DFT results

Compound  Space group  System  Functional  Lowest zone-centre optic mode frequency (negative when imaginary) [1/cm]
α-lead(II) oxide  -  -1% biaxial strain in the (001) plane  rev-vdW-DF2  82.18
4H-silicon carbide  -  +1% biaxial strain in the (0001) plane  Tersoff (force field)  232.0
Al₂CuNi  #123  +2% biaxial strain in the (001) plane  PBE  141.3
HfNiSi  F-43m  +2.25% uniaxial strain along [001], other dimensions held  RPBE  225.8
GeSi3  P-4m2  -1.5% biaxial strain in the (100) plane  PBEsol  104.7
bismuth telluride  -  two-dimensional (2D) nanosheet  LDA  40.89
NiAs-type nickel(II) telluride  -  -0.5% biaxial strain in the (0001) plane  PW91  128.3
KO₂Sc  #166  +1.6% biaxial strain in the (0001) plane  LDA  132.7
GeSnS3Se  P3m1  -  rVV10  27.81
Hf₂N₄Si  #9  -  SevenNet-0 (machine-learned potential)  74.09
TaRuRhCo  Pmmm  +1.5% uniaxial strain along [010]  PBEsol  131.0
HfN₂Zr  #123  +1.6% biaxial strain in the (001) plane, other dimensions held  PET-MAD-S 1.6 (machine-learned potential)  144.0
C₂PtRb₂  #164  on the lattice of Cs2PtC2  CHGNet 0.3.0 (machine-learned potential)  11.93
NbSi₂Zr  #47  -  PET-OMat-S (machine-learned potential)  -107.8
S₄SnTl₂Zn  #12  -  MACE-MPA-0 (machine-learned potential)  34.25
Al₂SSe  #187  -0.8% biaxial strain in the (0001) plane  PBE+D3(BJ)  25.59